First-principles data

At the r2SCAN+rVV10 level, neutral antisite zinc on the tin sublattice (ZnSn) (site 2 of 3) in CaSn4Sr2Zn3 (P-4m2, tetragonal) (30-atom cell) shows a N(E) within ~0.4 eV of EF of 0.290 states/eV per atom. According to BEEF-vdW, Ag2AsSSe3Zn (P1, triclinic) has a N(E) within ~0.4 eV of EF of 0.314 states/eV per atom.